## BaBS3 in P1, no. 1, V(B)^{0} (site 2 of 2), 30-atom host supercell
TASK results
net spin magnetic moment per cell: 1.012 μ_B
max. atomic spin moment ms: 0.489 μ_B